First-principles data

Crystal & Symmetry & System & Functional & Remark & Result \\
\hline
low-density non-crystalline InGaZnO₄ (mass density 5.53 g/cm³) & - & In atom (bonded to 5 O; to 6 O without the defect; 2.27 Å from the defect) at an O vacancy (charge 0; the missing O was bonded to 2 In, 1 Ga and 1 Zn; nearest metals Zn at 1.5 Å, Ga at 1.6 Å, In at 2.3 Å, In at 2.6 Å and Zn at 3.8 Å) & HSE06 on r2SCAN geometries & such values missed their lab check, which had only other elements; a learned potential made the glass & QCC C_Q for In-115 141 MHz \\
N at the (21-31) twin boundary in hcp Ru & - & one solute atom per 0.93 nm² & RPBE & the same calculation in r2SCAN missed its lab check & E_seg,min (from a bulk Ru interstitial site, negative if bound) -1.59 eV \\
Si & Fd3̄m & ordered alloy with C substituting for 1 of 8 Si atoms, neutral Si7C cell of symmetry P-43m, in tension along [111], other stresses relaxed & RPBE & not checked against measurements; earlier instabilities weren't tested & ideal tensile strength (first maximum of the true stress) 16.2 GPa; engineering strain corresponding to the ideal tensile strength 11.9 %; solute-induced relative change in the host's ideal strength in tension -11.6 % \\
α-cristobalite SiO2(101) with 4.9 single silanols per nm² & - & recoil ejection of H from the surface, kick along the outward normal to the H atom, which has 1 H-O bond to the surface and is outermost, 1.63 nm² cell at 0 K & r2SCAN+rVV10 on r2SCAN geometries & not checked against measurements & vertical dissociation energy for removing a neutral hydrogen atom at fixed geometry 5.59 eV \\
a-Si₃N₄ with 4.3 NH₂/nm² and 4.3 NH/nm² & - & Mo(CO)6 adsorbed on a full inhibitor layer of benzotriazole (bound by benzotriazole + NH2* → C6H4N3* + NH3; 3.4 per nm²), 1.16 nm² cell & transition-state theory on rev-vdW-DF2//r2SCAN+rVV10 & not checked against measurements; one patch of a glass that a learned potential made; the slab has a lower form; with estimated vibrations & Arrhenius activation energy of molecular desorption at 250 °C 0.39 eV; log10 k_des (k_des in s⁻¹) for desorption of the intact molecule at 150 °C 11.7; log10 k_des (k_des in s⁻¹) for desorption of the intact molecule at 250 °C 12.7 \\
CHCCHCH(C)O(a) → CHCCH(a) + CCHO(a) on the molybdenum (111) surface & - & - & harmonic transition-state theory on r2SCAN+rVV10//rev-vdW-DF2 & the same calculation in rev-vdW-DF2 missed its lab check on barriers & 200 °C forward rate constant, log10(k/s⁻¹) 7.7; 300 °C forward rate constant, log10(k/s⁻¹) 8.7; 400 °C forward rate constant, log10(k/s⁻¹) 9.4; base-10 logarithm of the per-site reverse rate constant in s⁻¹ at 300 °C and unit coverages 0.5 \\
t-HfO₂ & - & W on the Hf site & HSE06 & this charge state isn't settled & d_min(W–O), q = -1 2.07 Å; Δr(W) from the lattice site, q = -1 0.34 Å; d_min(W–O), q = -2 2.04 Å; Δr(W) from the lattice site, q = -2 0.46 Å \\
reaction Rh(Me-amd)* + O* → Rh(CH3NC(CH3)NCH2)* + OH* on Rh(111) & - & Me-amd: N,N'-dimethylacetamidinate & harmonic transition-state theory on rev-vdW-DF2 & this method missed its lab check on barriers & log10 of the forward rate constant in s⁻¹ at 200 °C, per site at unit coverages 2.5; log10 of the forward rate constant in s⁻¹ at 300 °C, per site at unit coverages 4.1; log10 of the forward rate constant in s⁻¹ at 400 °C, per site at unit coverages 5.3; base-10 logarithm of the per-site reverse rate constant in s⁻¹ at 300 °C and unit coverages 3.3 \\
reaction of the OH⁻ anion with SiH₂(OH)–SnH₃ (model compound for SiGeSn) that cleaves the Si–Sn linkage in water & - & 3 further explicit waters, etchant at 1 mol/L, associative path & PBE0-D3(BJ)/SMD//B3LYP-D4 & this method missed its lab check & ΔG_RC relative to isolated reactants (T = 25 °C) -17.5 kJ mol⁻¹; G_rel of the Si–O bond-forming, H-transfer transition state TS1 (25 °C, zero at separated reactants) 40.5 kJ mol⁻¹; G(first intermediate, adduct) − G(separated reactants) at 25 °C 15.0 kJ mol⁻¹; Gibbs energy of the Si–Sn cleavage transition state (TS2) at 25 °C measured from the reactants at infinite separation 21.5 kJ mol⁻¹; Gibbs energy of the 2nd intermediate with respect to the infinitely separated reactants at 25 °C (bond ruptured, new group attached to the centre) -63.6 kJ mol⁻¹; relative Gibbs energy of the third transition state (hydrogen transfer, 25 °C, separated reactants = 0) -24.3 kJ mol⁻¹ \\
cleavage by aqueous HF of the Si–N bond of SiF₂-NH in cyclic SiF₂NH(SiH₂NH)₂, a cluster model for silicon nitride & - & 3 further explicit waters, etchant at 1 mol/L, an alternative to the lowest path found, associative path & ωB97M-V/SMD//B3LYP-D4 & this method missed its lab check; ωB97M-V's Si-N barriers are far below those from measured etch rates & largest free energy barrier at 25 °C measured from the reactants or any preceding minimum 56.8 kJ mol⁻¹ \\
tetragonal MgF₂ & - & Y on the Mg site & r²SCAN & - & N_unpaired (q = +1) 0.0; N_unpaired (q = 0) 1 \\